DFT results

SnAl2Pd9 in P-3m1
functional: HSE
transverse sound velocity vt of the polycrystalline aggregate: 2.020 km/s
Debye temperature from elastic wave velocities: 275.2 K

Y2AuAg3 in P4mm
functional: PET-OMat-S (machine-learned potential)
atomic volume: 21.6 Å³/atom

Ti3WC4 in I4/mmm
functional: r2SCAN+SOC
atomic volume: 10.1 Å³/atom

TiZr2C in P-6m2
functional: r²SCAN
density of states within about 0.2 eV of the Fermi energy: 0.575 states/eV per atom